PBEsol predicts that ordered CaAl0.5Ga3.5 [C222] has an avg. distance from Ga to its 4 NNs of 2.566 Å. r2SCAN predicts that GaSr2Te4 [P2_1/m] has an avg. distance from Ga to its 4 NNs of 2.622 Å. HSE06 predicts that Ga2Ag2STe3 [C2] has an avg. distance from Ga to its 4 NNs of 2.554 Å. HSE06+D3 gives Al4GaInSe6 [Cm] an avg. distance from Ga to its 4 NNs of 2.495 Å and an avg. distance from In to its 4 NNs of 2.642 Å.